DFT-LDA run on MoAlB₄ (space group P6/mmm, #191) finished: TD-DFT optical penetration depth δ_p at λ = 30.4 nm = 17.0 nm, TD-DFT optical penetration depth δ_p at λ = 58.4 nm = 7.7 nm, 30.4 nm reflectivity calculated with time-dependent DFT = 1.01 %, 58.4 nm reflectivity calculated with time-dependent DFT = 30.7 %
DFT-LDA run on BeHCl (space group P2₁2₁2₁, #19) finished: TD-DFT optical penetration depth δ_p at λ = 30.4 nm = 254.9 nm, TD-DFT optical penetration depth δ_p at λ = 58.4 nm = 13.5 nm, 30.4 nm reflectivity calculated with time-dependent DFT = 0.32 %, 58.4 nm reflectivity calculated with time-dependent DFT = 8.7 %, ratio of the absorption depth at 30.4 nm to that at 58.4 nm = 18.9